Calculated properties

Task: estimate the PBEsol result for a neutral cobalt vacancy in GaCo3Mg2 (space group R-3m, #166) (supercell size: 24 atoms, reference: pure elements).
Answer: formation enthalpy 1.25 eV

Task: estimate the PET-MAD-S 1.6 (machine-learned potential) result for the neutral hydrogen interstitial in In2Cu9Sc (space group C2/m, #12) (supercell size: 36 atoms, reference: pure elements).
Answer: formation enthalpy 0.11 eV

Q: What does HSE06 give for a neutral Nb vacancy in Nb6RuAu (space group Pm-3) (32-atom cell, from the pure elements) (remark: doubtful: it includes the strain energy of another functional's geometry)?
A: The formation enthalpy is 3.34 eV.

Q: What does LDA give for a neutral H interstitial in CdAs2 (space group P41212) (24-atom cell, As-rich) (remark: doubtful: it includes the strain energy of another functional's geometry)?
A: The formation enthalpy is 0.80 eV.